Simulation summary

GeInPt2Sr (space group P2_1/m, No. 11) by r2SCAN meta-GGA -> nearest neighbours (Pt–Ge) 2.46 Å, nearest neighbours (Pt–In) 2.76 Å, nearest neighbours (Sr–Pt) 3.15 Å
Ni2S2Sc7 (space group Imm2, No. 44) by r2SCAN meta-GGA -> resistivity times mean free path along worst axis 139 ×10⁻¹⁶ Ω m², spin polarisation of current 15 %
O4PdRh (space group P2_1/c, No. 14) by r2SCAN meta-GGA -> plasma frequency 1.03 eV, rms Fermi velocity 1.79 ×10⁵ m/s, resistivity times mean free path 89.7 ×10⁻¹⁶ Ω m², lowest plasma frequency 0.68 eV, highest plasma frequency 1.26 eV, resistivity times mean free path along best axis 62.9 ×10⁻¹⁶ Ω m²
B2CaGeO6 (space group R-3, No. 148) by r2SCAN meta-GGA -> electron density of states mass 1.5 m_e, effective density of conduction states at 300 K 4.8e+19 per cm³, distance to the next conduction band 2.02 eV, hole mass 4.8 m_e, hole density of states mass 14 m_e, effective density of valence states at 300 K 1.3e+21 per cm³